Calculated properties

the reaction Hf(CH3O)(MeCp)2(CH3)* → Hf(MeCp)2(CH3)* + CH3O* on Si-terminated HfSi(210) (axes b < c < a) was studied in r²SCAN+rVV10//rev-vdW-DF2 (remark: this method puts whole depositions too far uphill), where its reaction energy at infinite separation of the adsorbed species equals 0.01 eV.
Within LAK on r²SCAN geometries, an H atom (neighbours In at 1.75 Å (which has 4 O); nearest O at 2.40 and 2.60 Å) at interstitial H (charge -1; as H on metal; nearest metals In at 1.8 Å, Ga at 2.5 Å, Zn at 2.7 Å, In at 3.0 Å and Ga at 3.1 Å) in amorphous In-Ga-Zn-O (In:Ga:Zn = 3:2:1) (remark: such values missed their lab check, which had only other elements; a learned potential made the glass; usually not the lowest form at this charge) is found to have a quadrupolar coupling C_Q(²H) of 0.056 MHz and an asymmetry parameter η of the electric field gradient tensor of 0.12.
Within binary-encounter-Bethe (BEB) theory on G0W0 levels//ωB97X-D3(BJ), gaseous Pt(CO)2(OH2) (name: aquadicarbonylplatinum) (remark: not checked against measurements) is found to have a total electron-impact ionization cross section Q_ion(70 eV) of 16.2 Å², a total electron-impact ionization cross section Q_ion(100 eV) of 16.2 Å², a total electron-impact ionization cross section Q_ion(200 eV) of 13.4 Å², a total electron-impact ionization cross section Q_ion(500 eV) of 8.19 Å² and a total electron-impact ionization cross section Q_ion(1000 eV) of 5.05 Å².
Within r²SCAN, a Ca-on-Mg substitution in ordered Mg₀.₂₅Zn₀.₇₅Se (space group P4̄3m) (ordered alloy) is found to have a calcium Bader net charge at a total defect charge of 0 of 1.49 e.
Within RPBE//rev-vdW-DF2, the dissociation of adsorbed SiBrCl to adsorbed SiCl and Br on Sc/Si-terminated ScSi(010) (unit cell with c < a < b) (remark: the saddle is mainly another motion than the bond's breaking) is found to have an energy barrier for the surface reaction from the adsorbed initial state of 0.00 eV.
Within RPBE, ZrN (space group Fm3̄m) (pure shear stress on the (110) plane in the [001] direction) is found to have a shear component of the Cauchy stress at an imposed shear strain of 1.4% of 1.62 GPa, a shear component of the Cauchy stress at an imposed shear strain of 3.5% of 4.08 GPa, a shear component of the Cauchy stress at an imposed shear strain of 7% of 8.31 GPa, a shear component of the Cauchy stress at an imposed shear strain of 10.5% of 12.9 GPa, a shear component of the Cauchy stress at an imposed shear strain of 14% of 17.7 GPa and a shear component of the Cauchy stress at an imposed shear strain of 17.5% of 22.5 GPa.
A Ga atom (bonded to 4 O; to 5 O without the defect; 2.26 Å from the defect) at an O vacancy (charge +2; the missing O was bonded to 3 Ga; nearest metals Ga at 2.3 Å, Ga at 2.3 Å, Ga at 2.9 Å, Zn at 3.0 Å and Ga at 3.0 Å) in amorphous In-Ga-Zn oxide (In:Ga:Zn = 1:4:1) was studied in r²SCAN (remark: such values missed their lab check; a learned potential made the glass; includes a lasting rearrangement of the glass; the sign means little, as η is near 1), where its ⁷¹Ga NMR quadrupolar coupling parameter C_Q equals -14.1 MHz and its asymmetry parameter η of the electric field gradient tensor equals 0.97.
Within r²SCAN+rVV10, the reaction Si-C + HCl → Si-Cl + H-C of one molecule with one Si-C bond in amorphous SiOCN (hydrogen content 11 at.%, cell composition Si₄₀O₄₀N₁₈C₁₀H₁₄) (scissile bond of 1.98 Å chosen to give a low-energy transition structure, attacked Si center bearing 3 O and 1 C, departing C bearing 2 H and 2 Si, angled 101°, 102° and 140° from that bond) (remark: the glass is a bond-switching model; includes a lasting rearrangement of the glass; a higher saddle may lie on the way) is found to have a ΔZPE‡ relative to the separated gas molecule and glass host of 0.13 eV.
A Hf-on-Al substitution in α-Al₂O₃ (space group R3̄c) (N_defect = 1e20 cm^-3, charge state -1, free-carrier scattering omitted) was studied in PBEsol (partly with r²SCAN force constants) + T-matrix and Boltzmann transport (remark: the same calculation in r2SCAN missed its lab check on dopants that give free carriers; the defect's scattering is probably a little low), where its average inverse relaxation time for phonon-defect scattering at 2 THz (force-constant change ΔK only) equals 2.2 ns⁻¹, its average inverse relaxation time for phonon-defect scattering at 3 THz (force-constant change ΔK only) equals 14 ns⁻¹, its average inverse relaxation time for phonon-defect scattering at 4 THz (force-constant change ΔK only) equals 75 ns⁻¹, its average inverse relaxation time for phonon-defect scattering at 6 THz (force-constant change ΔK only) equals 200 ns⁻¹, its average inverse relaxation time for phonon-defect scattering at 8 THz (force-constant change ΔK only) equals 170 ns⁻¹ and its average inverse relaxation time for phonon-defect scattering at 12 THz (force-constant change ΔK only) equals 190 ns⁻¹.
A Si-on-Al substitution paired with a Ge-on-Al substitution in AlN (charge +1, spin 1/2, about Cs symmetry, nucleus: N with 3 Al at 1.87 to 1.91 Å and 1 Ge at 1.96 Å, 1.96 Å from the atom with the most spin) was studied in r²SCAN on HSE06 geometries (remark: this charge is never the stable one; in a test radical the isotropic part was over 25% off the all-electron value), where its ¹⁴N isotropic hyperfine coupling constant equals 64.9 MHz and its nitrogen-14 anisotropic hyperfine parameter (A∥ − a)/2 equals 6.79 MHz.
Within rev-vdW-DF2, the reaction Si2H6* + Cl* → SiH3SiH2* + HCl* on Si-terminated Mo3Si(110) precovered with 8.9 Cl per nm² (1.35 nm² cell) (remark: not checked against measurements; an adsorbed state may be short-lived; the layer rearranges into a higher form than its reference, and a lower one may exist) is found to have a reaction energy at infinite separation of the adsorbed species of 0.48 eV.
Within r²SCAN+rVV10, a bilayer of GaSe-type GaInSe2 (Se-Ga-In-Se from the bottom) on GaSe-type GaInSe2 (Se-In-Ga-Se from the bottom) in AbbA CbbC stacking (sites lettered from the bottom, anions in capitals) (remark: not checked against measurements) is found to have a relative stacking energy (reference: AbbA BaaB) of -1.75 meV per unit cell, a perpendicular distance between facing atomic planes of neighbouring layers of 3.192 Å and a rigid-layer LBM frequency of 22.2 cm^-1.
Within DD-RSH-CAM, a P-on-Zn substitution in ordered Mg₀.₁₂₅Zn₀.₈₇₅Se (space group F4̄3m) (ordered-alloy host, Wyckoff position 24g, coordinated by 4 Se atoms (mean bond length 2.46 Å)) is found to have a zero-phonon line for hole capture in charge state 0 of 2.03 eV, a d_FC (hole capture, initial charge state 0) of 1.00 eV, a mean phonon energy of the q → q + 1 hole-capture transition with q = 0 of 13 meV, a HR factor S, lower limit (h⁺ capture, charge state 0) of 75.3, a classical barrier height E_b for nonradiative h⁺ capture at q = 0 of 0.26 eV and a PL peak position for radiative hole capture by the 0 charge state of 1.03 eV.
Within DD-PBE0 on HSE06 geometries, S on C's site next to a vacancy of Si in 4H-SiC (space group P63mc) (4H polytype, charge +1, spin 3/2, on the hexagonal site of Si and the quasi-cubic site of C, about Cs symmetry) (remark: such values missed their lab check; a state with opposed spins is lower; the ground state is unsure; not corrected for spin contamination; values under 150 MHz may be the supercell's) is found to have a spin-spin contribution to the zero-field splitting D of 1114 MHz and an absolute value of the rhombic ZFS parameter E (spin-spin part) of 3 MHz.
Intact adsorbed Sn(NMe2)4 on α-cristobalite SiO₂(101) slab terminated by 2.4 Me3SiO and 2.4 OH groups per nm² of surface (adsorbate coverage of 0.61 per nm²) was studied in r²SCAN on r²SCAN+rVV10 geometries (remark: one of several forms of this termination; at best metastable, as a reacted form is lower), where its adsorbate-induced VL shift vs. the surface before adsorption equals -0.20 eV.
Ti on Hf's site in HfZrO4 (space group Pc) (net spin 2 μB at charge +2 and 1 μB at charge +1) was studied in r²SCAN + one-dimensional multiphonon theory with HSE06 coupling (remark: the same atoms are lower as another defect; one charge would lose its carrier to a band; the host also self-traps holes; from an extrapolated curve; such values missed their lab check badly, and real capture can be far faster), where its direct nonradiative multiphonon hole capture cross section at T = 300 K, initial charge state +1 equals 2.2e-22 cm².
Within DD-PBE0 on HSE06 geometries, Tc on Ti's site in rutile TiO2 (space group P42/mnm) (charge +1, spin 1, about C2 symmetry, nucleus: Ti with 6 O at 1.91 to 2.07 Å, 3.63 Å from the atom with the most spin, mean of 2 alike) (remark: not checked against measurements) is found to have an e²qQ/h of ⁴⁷Ti of -22.0 MHz.
the breaking of the Zr-O bond in a cluster model of ZrO₂, Zr(OH)₃-OZr(OH)₃, on reaction with OH⁻ in the aqueous phase (2 more waters included explicitly, 1 mol dm⁻³ etchant, proceeds by hydrolysis) was studied in ωB97M-V/C-PCM//B3LYP-D4 (remark: this method missed its lab check; includes the metal's uptake of water; the metal may hold too few waters; forms with a further bridge, which can be much lower, were left out), where its Gibbs free energy of association of the separated reactants into the reactant complex at 25 °C equals -152.6 kJ mol⁻¹, its Gibbs free energy of activation for Zr–O bond cleavage at 25 °C relative to the separated reactants equals -83.6 kJ mol⁻¹ and its Gibbs free energy of the product complex relative to the separated reactants at 25 °C equals -106.0 kJ mol⁻¹.
An O atom (bonded to C and Si; accepting an H bond from O) of intact adsorbed (3-aminopropyl)triethoxysilane on hydroxyl-covered monoclinic HfO₂(1̄11) with OH densities of 2.3 nm⁻² (terminal) and 2.3 nm⁻² (bridging) (adsorbate coverage of 0.76 per nm²) was studied in r²SCAN ΔSCF on r²SCAN+rVV10 geometries (remark: not checked against measurements; partly dissociated, with a bond stretched by over 18%; a bond of the surface opens), where its core-level O 1s binding-energy shift (relative to O bonded to C and Si in gaseous APTES) equals -0.42 eV.
Within r²SCAN-D4/SMD//B3LYP-D4, H₂O₂/NH₃ oxidation of the Si-Si bond in SiH(OSiH₃)₂-SiH₃, a cluster model of the native oxide on silicon, in water (3 additional explicit water molecules, 1 M preassociated etchant, stepwise oxidation) (remark: this method missed its lab check; no saddle was found, so a constrained structure stands in for it) is found to have an activation free energy from the separated reactants to the first transition state (Si–O bond formation) at 25 °C of 50.2 kJ mol⁻¹.
Hf_i at the Lomer dislocation in Si (space group Fd3̄m) (Burgers vector 1/2⟨110⟩, line along ⟨110⟩, glide plane (001), core structure: 5/7 ring, one defect per 15.4 Å of line) was studied in r²SCAN (remark: this method missed its lab check; may be much too strong, as the cell's other dislocations add to the shear; the crystal between the cell's cores is strongly sheared), where its segregation energy from the bulk (charge state +1) to the dislocation core (charge state 0), Fermi level at mid-gap, sign chosen so that positive means attraction equals 1.65 eV, its dislocation binding energy of the defect with charge +1, positive if attractive equals 1.40 eV and its dislocation binding energy of the defect with charge 0, positive if attractive equals 1.89 eV.
Within LC-ωPBE-D3(BJ)/SMD//B3LYP-D4, Si–Ge bond cleavage in SiH₂(GeH₃)-GeH₃ (a cluster model of SiGe) by HF in aqueous solution (plus 4 explicit H2O, etchant conc. 1 M, proceeding associatively) (remark: this method missed its lab check) is found to have a Gibbs free energy of association of the separated reactants into the reactant complex at 25 °C of 25.6 kJ mol⁻¹, a Gibbs activation energy ΔG‡ of TS1 measured from the separate reactants (2 H transfers with formation of the Si-F bond, 25 °C) of 74.9 kJ mol⁻¹, a ΔG of the first intermediate (adduct) vs. separated reactants at 25 °C of 74.1 kJ mol⁻¹ and a Gibbs free energy of the product complex relative to the separated reactants at 25 °C of -29.0 kJ mol⁻¹.
Within G0W0@ωB97X-D3(BJ)//ωB97X-D3(BJ), gaseous SnF2I (name: difluoroiodotin) (remark: not checked against measurements) is found to have a binding energy of occupied level 1, counted from the highest, with levels of like energy grouped of 10.0 eV, a binding energy of occupied level 2, counted from the highest, with levels of like energy grouped of 10.8 eV, a binding energy of occupied level 3, counted from the highest, with levels of like energy grouped of 11.0 eV, a binding energy of occupied level 4, counted from the highest, with levels of like energy grouped of 12.6 eV, a binding energy of occupied level 5, counted from the highest, with levels of like energy grouped of 13.4 eV and a binding energy of occupied level 6, counted from the highest, with levels of like energy grouped of 14.2 eV.
Within harmonic transition-state theory on rev-vdW-DF2, the reaction Ni(iPr-amd)* → Ni(CH3CH(CH3)NC(CH3)NC(CH3)CH3)* + H* on Al-terminated Ni2Al3(10-11) (iPr-amd: N,N'-diisopropylacetamidinate) (remark: this method missed its lab check on barriers; the barrier may be too low, as DFT didn't follow the whole path) is found to have a log10(k_1/s⁻¹), forward step, T = 200 °C of -3.0, a log10(k_1/s⁻¹), forward step, T = 300 °C of -0.3, a log10(k_1/s⁻¹), forward step, T = 400 °C of 1.6 and a lg(k_rev/s⁻¹) at 300 °C, site-normalised, unit coverages of -3.2.